Task: estimate the r²SCAN result for the Σ3 (111) symmetric tilt grain boundary about the [1-10] axis in CsCl-type NiAl, with Ag substituting for Al (solute coverage of 3.52 nm⁻²).
Answer: shortest Ag-Ni distance 2.68 Å, shortest Ag-Al distance 2.88 Å, Bader charge of the Ag solute -0.33 e and expansion normal to the boundary, relative to the clean one 0.05 Å